Simulation summary

| crystal | space group | theory | remark | enthalpy of mixing ΔH_mix from the Pm-3m end members NiMn and CoMn [meV atom⁻¹] |
|---|---|---|---|---|
| CoMn4Ni3 | Im-3m, #229 | rMS-RPBEl | doubtful: it includes the strain energy of another functional's geometry | -23.03 |
| CoNiMn2 | P4/mmm | r²SCAN | doubtful | -39.67 |